compound  space group  system  method  workfunction [eV]
(110) IrRhNi2Al4 surface  P4/mmm  film thickness 4.1 Å  PBEsol  4.89